Ta4Al2C5 (P-3m1) | GGA-PBEsol | net spin moment: 0.00 Bohr magnetons per atom
FePt2SbO8 (P2) | r2SCAN+U | net spin moment: 0.00 Bohr magnetons per atom
Tl2In (P6_3/mmc) | optB86b-vdW | net spin moment: 0.00 Bohr magnetons per atom
La2CuSi3 (P-6m2) | r²SCAN | net spin moment: 0.00 Bohr magnetons per atom
SrAgAs (P6_3/mmc) | rev-vdW-DF2 | net spin moment: 0.00 Bohr magnetons per atom
silver vanadium trioxide (AgVO3) (Fmmm) | r²SCAN | net spin moment: 0.00 Bohr magnetons per atom
LiTi3Pd2O (Fd-3m) | r²SCAN (remark: the magnetic order is undecided) | net spin moment: 0.08 Bohr magnetons per atom
InMoS2 (R-3m) | r2SCAN+rVV10 | net spin moment: 0.00 Bohr magnetons per atom